First-principles data

## BTe in No. 166
r2SCAN+rVV10 results
ab-plane hole mass: 1.2 mₑ
hole effective mass along the c axis: 0.26 mₑ